Computed values

ordered Hf0.5Zr0.5SiO4 (I-4m2); TPSS (remark: doubtful: it includes the strain energy of another functional's geometry); ΔH_f: -3.2 eV/atom